First-principles data

monoclinic hafnium(IV) oxide, complex formed by silicon replacing hafnium and tantalum replacing hafnium, charge 0, spin 1/2, about C1 symmetry, nucleus: Si with 3 O at 1.67 to 1.70 Å, part of the defect and with the most spin by HSE06 → atomic spin population (Voronoi partitioning) 0.605 electrons, integrated s spin density inside the atomic PAW sphere 0.183 electrons, p-projected spin magnetization within the atom's PAW sphere 0.173 electrons, d-orbital spin population in the atom's PAW sphere 0.007 electrons